First-principles data

barium lanthanum titanium oxide (BaLa₃Ti₄O₁₂) (P1) by r2SCAN+U => n(Ti 3d) per atom summed over filled states 2.1, DOS-weighted average of E − E_VBM over occupied Ti 3d states -4.14 eV, n(O 2p) per atom summed over filled states 4.9, DOS-weighted average of E − E_VBM over occupied O 2p states -4.85 eV
F2 O4 Rb1 S1 Sb1 (Pna2₁) by r2SCAN => n(Rb 4p) per atom summed over filled states 6.0, DOS-weighted average of E − E_VBM over occupied Rb 4p states -8.17 eV, n(Sb 5s) per atom summed over filled states 1.6, DOS-weighted average of E − E_VBM over occupied Sb 5s states -5.12 eV, n(Sb 5p) per atom summed over filled states 1.3, DOS-weighted average of E − E_VBM over occupied Sb 5p states -3.84 eV
Pd₉In₂Bi intermetallic (P4/mmm) by r2SCAN => n(Bi 6s) per atom summed over filled states 1.7, occupied Bi 6s band centre relative to EF -11.12 eV, n(Bi 6p) per atom summed over filled states 2.9, occupied Bi 6p band centre relative to EF -4.55 eV
iridium sulfide (Ir₃S₄) (C2/m) by r2SCAN => n(Ir 5d) per atom summed over filled states 7.7, occupied Ir 5d band centre relative to EF -3.01 eV, n(S 3p) per atom summed over filled states 4.3, occupied S 3p band centre relative to EF -5.19 eV